DFT results

When BaAl3Si (I4mm) is calculated with r²SCAN, the bulk modulus is 58 GPa.
We ran r²SCAN on La3Pd7Ge4 (C2/m) and found that its volume is 19.2 Å³ per atom.
We ran r2SCAN+rVV10, without spin-orbit coupling, averaged at 300 K, over all directions on anti-K2NiF4-type Ca4Bi2O and found that its mean hole mass is 0.38 mₑ.
We ran RPA, on RPBE's structures on the (010) surface of SmNiGa (Pnma) and found that its adsorption energy of H in the RPA is -0.54 eV.
We ran r2SCAN+rVV10 on Ca3Cu2O5 (Immm) and found that its bulk modulus is 133 GPa.
When Hf2MnIr (Fm-3m) is calculated with PBEsol, the volume is 16.1 Å³ per atom.
When NbIr5 (Cmmm) is calculated with r²SCAN, the calculated band gap is 0.00 eV.
We ran BEEF-vdW, on RPBE's structures on the (2 0 1) surface of Mn2Ni5Ge (Pbam) and found that its adsorption energy of O by BEEF-vdW is 1.61 eV.
We ran r²SCAN on the (1 0 0) surface of YAlN2 (Pna2_1) and found that its ionization potential is 3.22 eV.
When PtTe (R-3m) is calculated with r2SCAN+D4, the barrier to sliding is 11.82 meV/Å² and the barrier to sliding, at the harder gap if there are two is 11.82 meV/Å².
We ran r²SCAN on a neutral nitrogen vacancy defect in Ti6Ga2N (P-3m1) (μ_N at the N-rich limit) and found that its defect formation energy is 4.45 eV.
We ran r²SCAN on antiperovskite Ni3CdC and found that its volume is 11.2 Å³ per atom.